crystal & space group & theory & remark & magnetic moment per atom [μ_B/atom] & measured \\
\hline
2H-TaLiS2 & - & r2SCAN+rVV10 & - & 0.00 & - \\
WCrI2Cl4 & P-1 & r2SCAN+U & - & 0.00 & - \\
InCeCs2I6 & Fm-3m & r2SCAN+U & the magnetic order is undecided & 0.00 & - \\
NiYSi & P-6m2 & r²SCAN & - & 0.00 & - \\
TiMn3Te4 & P-3m1 & r²SCAN & - & 0.00 & - \\
Fe2O2(CO3) & Cmm2 & PBE & - & 0.00 & - \\
YCaNaF6 & Imm2 & r²SCAN & - & 0.00 & - \\
Fe4Bi3YO12 & Pm & r2SCAN+U & - & 0.00 & - \\
Bi4Pt3Th3 & I-43d & r2SCAN+rVV10 & - & 0.00 & - \\
MgCdBe2Te4 & I-4 & r²SCAN & - & 0.00 & - \\
KCdP & P4/nmm & r²SCAN & - & 0.00 & - \\
Fe3Sc2Si & P63/mmc & r²SCAN & - & 0.00 & - \\
LuLiOF2 & P21/m & r²SCAN & - & 0.00 & - \\
In4Pt2Y5 & Pbam & r²SCAN & - & 0.00 & - \\
ThSiN3 & P21/c & r²SCAN & - & 0.00 & - \\
α-quartz-type FePO4 & P3121 & r2SCAN+U & - & 0.00 & - \\
AlV2 & Immm & r²SCAN & - & 0.00 & - \\
Ag2Sn2Te3 & R-3m & r2SCAN+rVV10 & - & 0.00 & - \\
LuPrO3 perovskite & - & r²SCAN & 4f moments left out & 0.00 & - \\
Zn5Sm & P6/mmm & r2SCAN+rVV10 & 4f moments left out & 0.00 & - \\
CdAg2Lu2S5 & C2/m & r²SCAN & - & 0.00 & - \\
orthorhombic InAgS2 & - & HSEsol & - & 0.00 & - \\
YScPt2 & Pmn21 & r²SCAN & - & 0.00 & - \\
Ga3Ir3CrTi2 & P63/mcm & PBE & - & 0.00 & - \\
MnNiF6 & R-3 & r²SCAN & - & 0.62 & saturation moment per atom 0.569 μB (LiSbF6 type, 4.2 K, magnetization vs 1/H) \\
PtIrRh & P3m1 & r²SCAN & - & 0.16 & - \\
PtCoFe2 & P4/mmm & r²SCAN & - & 2.12 & - \\
AlMn2RbO6 & C2/m & r2SCAN+rVV10 & the magnetic order is undecided & 0.60 & - \\
BiPd2Ac & Fm-3m & r²SCAN & - & 0.00 & - \\
Sb3O7(OH) & P1 & LDA & - & 0.00 & - \\
Hf2AgAuIn2 & P-4m2 & r²SCAN & - & 0.00 & - \\
Gd6S11 & P2 & PBE & - & 0.00 & - \\